{"formula": "thermal ALD of Rh on Rh(111) from Rh(acac)(CO)2, then chd", "case": "doses: 10 Pa for 2 s then 100 Pa for 10 s, with 5 s purges, acac: acetylacetonate, chd: 1,3-cyclohexadiene", "xc": "a mean-field microkinetic model on r2SCAN+rVV10//rev-vdW-DF2 (worse than guessing on published processes)", "remark": "this model missed its lab check; the model has no sink for the precursor's carbon, so any that stays limits growth; the slab's lower magnetic state isn't used", "lower bound of the atomic layer deposition temperature window, scanned over 50–400 °C [°C]": 200}
{"formula": "thermal ALD of Ir on Ir(111) using Ir(EtCp)(CHD) and N2O", "case": "doses: 10 Pa for 2 s then 100 Pa for 10 s, with 5 s purges, chd: 1,3-cyclohexadiene", "xc": "a mean-field microkinetic model on rev-vdW-DF2 (worse than guessing on published processes)", "remark": "this model missed its lab check; the model has no sink for the precursor's carbon, so any that stays limits growth; rests on which adsorbates are assumed to crowd each other; the precursor may go on decomposing, so the real window may end far lower; the film may be impure", "lower bound of the atomic layer deposition temperature window, scanned over 50–400 °C [°C]": 325}
{"formula": "thermal ALD of IrSi on Si-terminated IrSi(011) (axes b < a < c) from IrCl(CO)3, then SiH3Cl", "case": "doses: 10 Pa for 2 s then 100 Pa for 10 s, with 5 s purges", "xc": "a mean-field microkinetic model on r2SCAN+rVV10//rev-vdW-DF2 (worse than guessing on published processes)", "remark": "this model missed its lab check; growth from the precursor alone may be false; the model has no sink for the precursor's carbon, so any that stays limits growth; some by-products' volatility is assumed; a dose's limit may be the assumed depth at some temperatures", "lower bound of the atomic layer deposition temperature window, scanned over 50–400 °C [°C]": 225}
{"formula": "thermal ALD of Mo on Mo(110) from Mo(CH2CHCH2)4, then O2, then NH3", "case": "doses: 10 Pa for 2 s then 100 Pa for 10 s then 100 Pa for 10 s, with 5 s purges", "xc": "a mean-field microkinetic model on optB88-vdW//rev-vdW-DF2 (worse than guessing on published processes)", "remark": "this model missed its lab check; the precursor already loosens a ligand as it lands; the model has no sink for the precursor's carbon, so any that stays limits growth; saturation is unsure, as dense layers rebuild the surface", "lower bound of the atomic layer deposition temperature window, scanned over 50–400 °C [°C]": 400}